Compound, Symmetry, Case, Method, Remark, Result
TaSi3C2Ge2, "Pm, #6", +0.8% [100] uniaxial strain, PET-OMat-S (machine-learned potential), -, "energy relative to the unstrained cell 0.651 meV/atom; uniaxial stress, positive in tension 1.739 GPa"
Ag2CuIn, "P3m1, #156", +0.75% (0001) biaxial strain, PET-MAD-S 1.6 (machine-learned potential), -, "energy relative to the unstrained cell 0.578 meV/atom; mean in-plane stress, positive in tension 0.669 GPa"
Sr2HfTiO6, "P4/mmm, #123", +2.4% [001] uniaxial strain, PBEsol, -, "energy relative to the unstrained cell 6.611 meV/atom; uniaxial stress, positive in tension 6.893 GPa"
NiCu, "C2/m, #12", +1.2% [010] uniaxial strain, CHGNet 0.3.0 (machine-learned potential), -, "energy relative to the unstrained cell 0.626 meV/atom; uniaxial stress, positive in tension 1.384 GPa"
monoclinic GaAlO3, -, -1.2% (010) biaxial strain, PBE, -, "energy relative to the unstrained cell 3.931 meV/atom; mean in-plane stress, positive in tension -4.883 GPa"
Pb2MoWO8, I-4, -3% uniaxial strain along [110], PET-OMat-S (machine-learned potential), -, "energy relative to the unstrained cell 3.918 meV/atom; uniaxial stress, positive in tension -2.696 GPa"
InGaO3, "Cm, #8", +2% [001] uniaxial strain, PBEsol, -, "energy relative to the unstrained cell 1.888 meV/atom; uniaxial stress, positive in tension 2.665 GPa"
Hf2Sn2TeS3Se4, -, "atomically thin sheet, +2% equibiaxial in-plane strain", PBEsol, -, "energy relative to the unstrained cell 7.107 meV/atom; mean in-plane stress, positive in tension 1.246 N/m"
ordered Cd0.5Hg0.5S, "R3m, #160", "+2.4% (0001) biaxial strain, out-of-plane dimension fixed", PBE, -, "energy relative to the unstrained cell 10.22 meV/atom; mean in-plane stress, positive in tension 2.611 GPa"
ordered Ta0.5Nb0.5P, "Imm2, #44", +1.5% [010] uniaxial strain, WC, -, "energy relative to the unstrained cell 2.950 meV/atom; uniaxial stress, positive in tension 3.812 GPa"
SrSnO3, "R-3, #148", -3% [0001] uniaxial strain, PBE+D3, -, "energy relative to the unstrained cell 5.096 meV/atom; uniaxial stress, positive in tension -3.519 GPa"
MoCoCu2, Amm2, +2% uniaxial strain along [100], SevenNet-0 (machine-learned potential), -, "energy relative to the unstrained cell 2.943 meV/atom; uniaxial stress, positive in tension 3.679 GPa"
In2CS, R3m, +2% biaxial strain in the (0001) plane, LDA, -, "energy relative to the unstrained cell 9.243 meV/atom; mean in-plane stress, positive in tension 3.545 GPa"
TaAs, "I4_1md, #109", -2.25% (001) biaxial strain, SevenNet-0+D3(BJ) (machine-learned potential), -, "energy relative to the unstrained cell 13.26 meV/atom; mean in-plane stress, positive in tension -5.308 GPa"
NiAu, "R-3m, #166", -2% (0001) biaxial strain, EAM (force field), -, "energy relative to the unstrained cell 8.188 meV/atom; mean in-plane stress, positive in tension -4.781 GPa"
Mn3Fe2Ni5, "P4/mmm, #123", -0.75% (001) biaxial strain, PET-OMat-S (machine-learned potential), -, "energy relative to the unstrained cell 0.796 meV/atom; mean in-plane stress, positive in tension -1.364 GPa"
MgZnO2, I41/amd, +1% uniaxial strain along [100], PBEsol, -, "energy relative to the unstrained cell 0.518 meV/atom; uniaxial stress, positive in tension 1.864 GPa"
NbSSe, P-6m2, -3% uniaxial strain along [0001], PBE+D3(BJ), -, "energy relative to the unstrained cell 4.677 meV/atom; uniaxial stress, positive in tension -2.597 GPa"
AgCuAu2Sn2, "Cmcm, #63", +1.2% (001) biaxial strain, PBE, doubtful, energy relative to the unstrained cell 1.732 meV/atom
Ba2CaWO6, "I4/m, #87", -1.5% (110) biaxial strain, r²SCAN, -, "energy relative to the unstrained cell 6.332 meV/atom; mean in-plane stress, positive in tension -4.366 GPa"
cubic AlAs, -, -1.5% (001) biaxial strain, PBEsol, -, "energy relative to the unstrained cell 3.572 meV/atom; mean in-plane stress, positive in tension -1.687 GPa"
Li5TaO5, "C2/m, #12", +1.5% [100] uniaxial strain, PBE, -, "energy relative to the unstrained cell 0.976 meV/atom; uniaxial stress, positive in tension 2.085 GPa"
AgBiCrMoO8, "I-4, #82", -2% (110) biaxial strain, PBE, -, "energy relative to the unstrained cell 3.539 meV/atom; mean in-plane stress, positive in tension -2.188 GPa"
LaLuO3, "P3m1, #156", +1% (0001) biaxial strain, PET-OMat-S (machine-learned potential), -, "energy relative to the unstrained cell 2.313 meV/atom; mean in-plane stress, positive in tension 2.500 GPa"